Computed values

Compound & Case & Theory & Remark & Activation energy relative to the separately adsorbed reactants [eV] \\
\hline
the reaction MoF6* + H* → MoF5* + HF* on Mo(111) & - & optB88-vdW//rev-vdW-DF2 & the same calculation in rev-vdW-DF2 missed its lab check; only an estimate, as no saddle converged; further bonds break past the saddle & 0.25 \\
the reaction RhCl(CO)2* + AlH2* → Rh(CO)2* + AlH2Cl* on Rh(111) & - & RPBE//rev-vdW-DF2 & a bond is so stretched that an adsorbate may be little more than its pieces; the barrier may be far too high, as the path may not begin at the reactant's lowest pose; only an estimate, as no saddle converged; further bonds break past the saddle & 0.58 \\
reaction Ru(C2H5)Cp(CO)2* + O* → Ru(CH3CH)Cp(CO)2* + OH* on Ru(0001) precovered with 5.0 O per nm² & surface cell area 1.59 nm² & optB88-vdW//rev-vdW-DF2 & the same calculation in rev-vdW-DF2 missed its lab check on clean surfaces' barriers & 1.21 \\
CCH$_{2}$CH$_{2}$CHCCH$_{2}$CHC + O → CCH$_{2}$CH$_{2}$CCCH$_{2}$CHC + OH reaction with all species adsorbed on Ir(211) & - & rev-vdW-DF2 & this method missed its lab check & 1.38 \\
the reaction Al(C2H5)2* + CoCl2* → Al(C2H5)2Cl* + CoCl* on Al/Co-terminated CoAl(110) & - & optB88-vdW//rev-vdW-DF2 & the same calculation in rev-vdW-DF2 missed its lab check; the saddle has no imaginary mode on a rigid slab; close to its periodic image, so may depend on the cell's size; the saddle is only one stage's, and another may be higher; the barrier may be too low, as DFT didn't follow the whole path; DFT didn't follow the whole path & 0.35 \\
reaction Ta(N(CH3)2)* + H* → Ta* + HN(CH3)2* on Al-terminated Al3Ta(110) & - & optB88-vdW//rev-vdW-DF2 & the same calculation in rev-vdW-DF2 missed its lab check; the saddle is only one stage's, and another may be higher; DFT didn't follow the whole path & 1.05 \\
surface reaction Me-amd(ads) + CH$_{3}$CH$_{2}$OH(ads) → HMe-amd(ads) + CH$_{3}$CH$_{2}$O(ads) on Cu(111) & HMe-amd: N,N'-dimethylacetamidine, Me-amd: N,N'-dimethylacetamidinate & RPBE//rev-vdW-DF2 & - & 0.37 \\